With PBEsol ΔSCF on r²SCAN+rVV10 geometries, we obtain for a surface Zn atom (bonded to 3 O, and to N of the adsorbate; 1.2 Å below the adsorbate-free surface's top heavy atom) beside intact adsorbed SiMe3(NMe2) on ZnO(0001) (wurtzite, hydroxylated, 5.6 bridging OH/nm²) (coverage 0.92 per nm²) (remark: its lab check passed, but had no case like this; the slab has an unscreened polarization field; the slab's own field lowers the top's lines by roughly 0.2 eV against the substrate's; a bond of the surface opens) a core-level Zn 2p3/2 binding-energy shift (relative to the substrate's own line) of 0.62 eV.